Simulation summary

[DFT-PBEsol] tetragonal BiGaZr2Te2 (space group #115), neutral gallium-on-tellurium antisite defect (GaTe), 24-atom host supercell, chemical potentials taken from the elemental phases: defect formation energy = 1.5 eV
[DFT-PBE] orthorhombic Al3As2Sb (space group #44): E_f = -0.4 eV/atom
[DFT-PBEsol] full-Heusler FeCo2Si (110), thickness t = 5.9 Å: DOS within ~0.2 eV of EF = 0.761 states/eV per atom, spin polarization ratio near the Fermi energy = -23.44 %, largest single-site spin moment (m_max) = 2.851 μ_B
[DFT-PBE] monoclinic molybdenum diarsenide (MoAs2) (space group #12), (100) face, thickness t = 4.0 Å (remark: doubtful: it includes the strain energy of another functional's geometry): surface formation energy = 1.1 J m⁻²
[DFT-PBE] tetragonal Re2Ta (space group #139) (remark: doubtful: it includes the strain energy of another functional's geometry): E_f = -0.1 eV/atom
[PET-MAD-S 1.6 (machine-learned potential)] TiW (space group Cmmm): E_f = -0.1 eV/atom
[DFT-r2SCAN] hexagonal Ga2InP3 (10-10) (space group #186), thickness t = 3.4 Å: calculated band gap Eg = 2.3 eV
[DFT-PBEsol] orthorhombic CuKS2 (space group #63): lattice parameter a = 5.397 Å, unit cell dimension b = 12.85 Å, lattice parameter c = 6.603 Å, crystallographic density Dx = 2.419 g/cm^3, avg. NN distance rNN = 2.441 Å, min. internuclear distance = 2.184 Å
[DFT-r2SCAN] tetragonal gallium phosphate (GaPO4) (space group #82), (100) face, thickness t = 9.9 Å: ionization potential (IP) = 8.9 eV
[DFT-r2SCAN] rhombohedral ordered GaTe0.5Se0.5 (space group #160), two-dimensional crystal, 1-layer slab (remark: doubtful: it includes the strain energy of another functional's geometry): E_f = -0.5 eV/atom
[PET-OMat-S (machine-learned potential)] orthorhombic RuTiO4 (010) (space group #65), thickness t = 6.7 Å: surface formation energy = 0.5 J m⁻²
[DFT-r2SCAN] trigonal Ga2NP (11-20) (space group #156), thickness t = 7.0 Å: ionization potential (IP) = 5.5 eV